| crystal | system | theory | remark | result |
|---|---|---|---|---|
| amorphous Si2N2O with 1.7 NH2, 3.4 OH and 3.4 NH per nm² | etch step (*N)(*O)2Si(NH2) + H2O(g) → (*N)(*O)Si(NH2)(OH) + *OH (H2O breaking the Si-O back bond), at the Si that starts bonded to O at 1.63, O at 1.64, N at 1.71 and N at 1.72 Å, whose 1.63 Å bond breaks, 1.18 nm² cell | r2SCAN+rVV10 | its edge-sharing tetrahedra may be unusually reactive; one patch of a glass that a learned potential made; one site of one small amorphous model; the surface is metastable, as it has a lower form | ΔZPE_rxn (separated reactants → product) 0.10 eV |
| amorphous ZnSnO3 | reaction Sn-O + H2 → Sn-H + H-O of one molecule with one Sn-O bond, at one 2.11 Å bond picked for a low transition state, with the attacked Sn bonded to 6 O, and the leaving O to 1 Zn and 2 Sn at angles of 116° and 133° to the bond | r2SCAN+rVV10 | a learned potential made the glass; other bonds change too; reducing the cations instead may be far more favourable; the molecule falls apart with no barrier; includes a lasting rearrangement of the glass | ZPE correction to the reaction energy (from the gas-phase molecule and pristine glass) 0.25 eV |
| hydroxylated α-cristobalite SiO2(101) (single silanols, 4.9 OH/nm²) | reaction O-Al(NMe2)2* + H2O → O-Al(NMe2)(OH)* + HNMe2 (co-reactant's ligand exchange; following O-H* + Al(NMe2)3 → O-Al(NMe2)2* + HNMe2; the grafted Al is bonded to one O and one OH of the surface), cell area 1.63 nm² | r2SCAN+rVV10 | other bonds change too | ZPE contribution to ΔE_rxn (separated products relative to separated reactants) 0.09 eV |
| hydroxylated anatase TiO2(001) surface with a terminal OH density of 4.7 nm⁻² | reaction O-Ti(NMe2)3* + OH → O-Ti(NMe2)2(OH)* + NMe2 (ligand's substitution by a radical; following O-H* + Ti(NMe2)4 → O-Ti(NMe2)3* + HNMe2; the grafted Ti is bonded to one O of the surface), 1.28 nm² supercell | r2SCAN+rVV10 | the starting surface has a lower form | ZPE(separated products) − ZPE(separated reactants) 0.01 eV |